DFT results

Rh2PdSn (space group I4/mmm) / r²SCAN / plasma energy 4.73 eV / r.m.s. Fermi speed 3.27 ×10⁵ m/s / ρλ 8.80 ×10⁻¹⁶ Ω m² / lowest plasma frequency ω_p 4.28 eV / largest principal value of ω_p 5.53 eV / ρλ product along the best axis 7.32 ×10⁻¹⁶ Ω m²
tetragonal CaSiP2 (space group I-42d) / r²SCAN / electron effective mass m_n* (density of states) 1.6 m₀ / effective DOS N_c (T = 300 K) 4.9e+19 cm^-3 / ΔE to next CB 0.24 eV / m_h 0.46 m₀ / hole DOS effective mass 0.48 m₀ / N_V (300 K) 8.3e+18 cm^-3
beta1-ZnNi / r²SCAN / DOS at E_F 0.45 per eV per atom
monoclinic Ca2SiS8O28 (space group P21/c) / r²SCAN / n(Si 3p) per atom summed over filled states 1.0 / band center ε_3p − E_VBM of occupied Si states -8.68 eV / n(S 3p) per atom summed over filled states 1.3 / band center ε_3p − E_VBM of occupied S states -6.70 eV / n(O 2p) per atom summed over filled states 4.8 / band center ε_2p − E_VBM of occupied O states -3.36 eV
YNi3Co4O12 (space group Im-3) / r2SCAN+U / ΔE_f -1.42 eV per atom
monoclinic ordered ZnIn1.5Ga3.5 (space group P2/m) / r²SCAN / DOS at E_F 0.37 per eV per atom
Ca3Au8Bi (space group P3m1) / r²SCAN / DOS at E_F 0.31 per eV per atom
cubic PbNa2F4 (space group Fd-3m) / r2SCAN + spin-orbit coupling / magnitude of the valence-band spin splitting 0.00 meV / valence-band spin-splitting coefficient α 0.00 eV Å / energy separation of the spin-split conduction bands 0.00 meV / conduction-band spin-splitting coefficient α 0.00 eV Å